{"formula": "Al-Hf compound Al₃Hf", "sg": "#139", "case": "freestanding 2.96 nm (101) film, D022, 33 layers thick, both faces Al-terminated, termination plane 0.90 Å over the next Al layer, T = 300 K, conduction along [010], decomposed within atom-centred spheres", "xc": "DFT-r2SCAN", "remark": "partly reconstructed from the ideal cut", "G_surf/G_total (ballistic, surface states having over 75% of their weight within 5 Å of the surface) [%]": 1}
{"formula": "Nb", "sg": "Im-3m", "case": "free-standing 3.99 nm thick (110) film, 17 atomic layers, 300 K, current along [1-1-1], by projection on atomic spheres", "xc": "DFT-r2SCAN", "remark": "a lower magnetic state may have been missed", "G_surf/G_total (ballistic, surface states having over 75% of their weight within 5 Å of the surface) [%]": 2}